| Compound | Space group | System | Theory | Remark | Result |
|---|---|---|---|---|---|
| beta-Si₃N₄ | - | Sb_Si center, q = +1, w/o free-carrier scattering, directional avg. | HSE06 (partly with r2SCAN force constants) + T-matrix and Boltzmann transport | the same calculation in r2SCAN missed its lab check on dopants that give free carriers; the defect's scattering is probably a little low; may not be converged in the phonon mesh; rough, as it's largely extrapolated to long waves; this method makes the pure crystal's conductivity far too high | phonon heat conductivity for 1 × 10²¹ defects per cubic centimeter at 300 K 24.7 W/(m·K) |
| gaseous ZnEtBr | - | name: bromo(ethyl)zinc | ωB97X-D3(BJ) | - | Zn partial atomic charge (Hirshfeld) 0.49 e; Hirshfeld partial charge on the ethyl (Et) ligand -0.19 e; Br partial atomic charge (Hirshfeld) -0.30 e |
| the aqueous half-reaction [Ir(OH)5(H2O)]⁻ + H⁺ + e⁻ ⇌ [Ir(OH)4(H2O)2]⁻ | - | - | ωB97M-V/SMD//B3LYP-D4 with 12 explicit outer waters | the method's mean absolute error on like measurements is 0.19 V | standard-state reduction potential referenced to SHE 0.82 V |
| dissociation of adsorbed WO₂F into adsorbed WOF and O on W(110) | - | - | RPBE//rev-vdW-DF2 | this method puts whole depositions too far uphill | reaction energy relative to isolated adsorbed species, without coadsorbate interactions -0.77 eV |
| Ba₅Al₅Sn | P6̄m2, #187 | r²SCAN geometry | HSE06 hybrid DFT | - | (ρ₀λ)_a, constant mean free path 46.6 ×10⁻¹⁶ Ω m²; ρ₀λ product along c (constant mean free path approximation) 58.5 ×10⁻¹⁶ Ω m²; ρ×λ figure of merit (constant mean free path, from the isotropic average of the conductivity tensor) 50.0 ×10⁻¹⁶ Ω m² |
| Rb–Os pair (neutral atoms, isolated) | - | b = 0 trajectory on the lowest electronic state found, as a function of relative translational energy | scalar-relativistic CCSD(T) | not checked against measurements; lacks spin-orbit coupling, which matters here; less sure, as one determinant describes the pair poorly | r_min(E = 1 eV) 2.161 Å; r_min(E = 3 eV) 1.965 Å |
| dangling bond on an N atom bonded to two Si atoms close to the interface of nitrided SiO₂ with Si(110) | - | 0.3 Å into the amorphous SiO2 from interface 2, total charge 0, reaction: N• + H2 → N-H + H | LC-ωPBE + transition-state theory with a kT/h prefactor | one path at one site in one model; the released atom ends up bonded, not free; not checked against measurements | decadic logarithm of the forward rate constant in 1/s, corrected for zero-point energy, at 125 °C 7.3; decadic logarithm of the forward rate constant in 1/s, corrected for zero-point energy, at 400 °C 9.8; common logarithm of the zero-point-corrected back-reaction rate in s⁻¹ at 125 °C -6.0; common logarithm of the zero-point-corrected back-reaction rate in s⁻¹ at 400 °C 2.0 |
| amorphous indium gallium zinc oxide with an atomic ratio of In:Ga:Zn = 3:1:1 | - | In atom (with a share of the trapped electrons; neighbours O at 2.13, 2.13 and 2.49 Å; nearest metal In at 2.95 Å; 2.92 Å from the defect) at interstitial H (charge -1; as a hydroxyl; nearest metals In at 2.7 Å, In at 2.7 Å, In at 2.9 Å, In at 3.0 Å and Ga at 3.0 Å) | r2SCAN meta-GGA | not checked against measurements; a learned potential made the glass; metals trap two of the electrons, and in HSE06 such forms are almost never as stable as charge +1; without the cell's charged background, about 0.2 eV higher per unit of positive charge; with the core hole its sign may differ | In 1s binding energy shift without final-state effects, relative to the In average in the defect-free film 0.64 eV; In 1s BE shift (initial state only, same atom, defective minus pristine) 0.63 eV |
| surface reaction NH_ad → H_ad + N_ad on Ir(111) in the presence of 5.8 coadsorbed NH per nm² | - | periodic surface cell of 1.03 square nanometres | harmonic transition-state theory on rev-vdW-DF2 | this method missed its lab check on clean surfaces' barriers; the layer rearranges into a higher form than its reference, and a lower one may exist | log10(k_f/s⁻¹) at 200 °C 4.5; log10(k_f/s⁻¹) at 300 °C 6.0; log10(k_f/s⁻¹) at 400 °C 7.1; log10 of the reverse reaction rate per site in s⁻¹ at unit coverages and 300 °C 5.0 |
| intermediate of the gas-phase silylation Ir(acac)(CO)2 + SiH4 → Ir(SiH3)(CO)2 + Hacac | - | singlet, whose only reacting bonds are the old Ir-O and the new Ir-Si; Hacac: acetylacetone (enol), acac: acetylacetonate | PBE0-D3(BJ)//ωB97X-D3(BJ) | not checked against measurements | H(298 K) − ΣH(free reactants, 298 K) -29.5 kJ/mol |
| W_S adjacent to V_S in the same S plane, free-standing 2H-WS₂ single layer | - | - | HSE06 hybrid DFT | - | thermodynamically stable charge state with the Fermi level at mid-gap 0.00 e; largest stable q (signed) 1 e; most negative thermodynamically stable charge -1 e |
| the reaction BH* → B* + H* on Mo(321) | - | - | harmonic transition-state theory on r2SCAN+rVV10//rev-vdW-DF2 | the same calculation in rev-vdW-DF2 missed its lab check on barriers | log10(k_f/s⁻¹) at 200 °C 9.7; log10(k_f/s⁻¹) at 300 °C 10.3; log10(k_f/s⁻¹) at 400 °C 10.7; log10 of the reverse reaction rate per site in s⁻¹ at unit coverages and 300 °C 9.2 |
| aqueous cleavage of the Si-Si bond of SiH3-SiH3 (a cluster model of silicon) by water | - | neat H₂O, direct path not via an adduct, 3 added explicit H₂O | PBE0-D3(BJ)/SMD//B3LYP-D4 | this method missed its lab check | Δ‡G at 25 °C (greatest increase from the reactants or any preceding local minimum) 127.3 kJ/mol; log10 of the per-bond transition state theory rate in s⁻¹ at 25 °C in pure H2O -9.5 |
| gas-phase reaction LaCl2(OH) → LaCl2 + OH | - | - | CCSD(T)//PBE0-D3(BJ) | not checked against measurements | bond dissociation enthalpy (BDE) at 298 K 533.9 kJ/mol |
| hydroxylated α-Al₂O₃(0001) surface (15.3 bridging OH nm⁻²) | - | reaction O-H* + SiHCl3 → O-SiHCl2* + HCl (first ligand exchange), 1.37 nm² simulation cell | r2SCAN+rVV10 | this method missed its lab check on barriers | activation energy with respect to the adsorbed reactant 0.53 eV; transition state energy with respect to the isolated reactants 0.07 eV; energetic span of the reaction path, desorption included (largest rise from any state to a later one) 0.67 eV |
| Ge in place of one N atom 4.8 Å below the N-terminated ε-TaN(10-11) surface | - | - | rev-vdW-DF2 | - | Δz of Ge from the topmost clean-surface atoms (positive outward) -4.75 Å; distance of Ge from the ideal lattice position 0.14 Å; distance from the germanium atom to its nearest tantalum neighbor 2.30 Å; QTAIM charge of Ge -0.90 e; maximum atomic displacement d_max in the host 0.34 Å |